| compound | symmetry | system | functional | result |
|---|---|---|---|---|
| LuSbO4 | I41/amd | on the lattice of LuVO4 | PET-MAD-S 1.6+D3(BJ) (machine-learned potential) | elastic tensor component C44 50.28 GPa; Poisson's ratio (Hill) 0.383; longitudinal wave velocity of the polycrystalline aggregate 6.078 km s⁻¹; transverse wave speed cT in a polycrystalline solid 2.643 km s⁻¹; Debye temperature ΘD from the average sound velocity 381.6 K |
| Ge2SnSSe2 | P-3m1 | - | PET-MAD-S 1.6 (machine-learned potential) | elastic tensor component C44 49.86 GPa; Poisson's ratio (Hill) 0.253; longitudinal wave velocity of the polycrystalline aggregate 4.338 km s⁻¹; transverse wave speed cT in a polycrystalline solid 2.494 km s⁻¹; Debye temperature ΘD from the average sound velocity 289.3 K |
| Mn3Pt12Cu | P4/mmm | - | SevenNet-0 (machine-learned potential) | elastic tensor component C44 50.86 GPa; Poisson's ratio (Hill) 0.409; longitudinal wave velocity of the polycrystalline aggregate 3.953 km s⁻¹; transverse wave speed cT in a polycrystalline solid 1.549 km s⁻¹; Debye temperature ΘD from the average sound velocity 211.1 K |
| FePt6Au | P4/mmm | - | MACE-MPA-0 (machine-learned potential) | elastic tensor component C44 81.36 GPa; Poisson's ratio (Hill) 0.365; longitudinal wave velocity of the polycrystalline aggregate 4.060 km s⁻¹; transverse wave speed cT in a polycrystalline solid 1.871 km s⁻¹; Debye temperature ΘD from the average sound velocity 251.6 K |
| Li4RhO4 | I4/m | - | r2SCAN | elastic tensor component C44 29.62 GPa; largest atomic spin magnetic moment 1.593 μB; Poisson's ratio (Hill) 0.318; longitudinal wave velocity of the polycrystalline aggregate 5.567 km s⁻¹; transverse wave speed cT in a polycrystalline solid 2.874 km s⁻¹; Debye temperature ΘD from the average sound velocity 439.5 K |
| ordered Sr2Zn0.5Cd0.5 | P4/nmm | - | PET-MAD-S 1.6 (machine-learned potential) | elastic tensor component C44 13.19 GPa; Poisson's ratio (Hill) 0.202; longitudinal wave velocity of the polycrystalline aggregate 3.001 km s⁻¹; transverse wave speed cT in a polycrystalline solid 1.834 km s⁻¹; Debye temperature ΘD from the average sound velocity 177.7 K |
| Cd2Zn3S3Te2 | R3m | - | MACE-MPA-0 (machine-learned potential) | elastic tensor component C44 16.17 GPa; Poisson's ratio (Hill) 0.323; longitudinal wave velocity of the polycrystalline aggregate 3.844 km s⁻¹; transverse wave speed cT in a polycrystalline solid 1.966 km s⁻¹; Debye temperature ΘD from the average sound velocity 220.0 K |
| MgHg3Se3Te | P3m1 | - | PBEsol | elastic tensor component C44 11.69 GPa; Poisson's ratio (Hill) 0.369; longitudinal wave velocity of the polycrystalline aggregate 3.057 km s⁻¹; transverse wave speed cT in a polycrystalline solid 1.391 km s⁻¹; Debye temperature ΘD from the average sound velocity 150.8 K |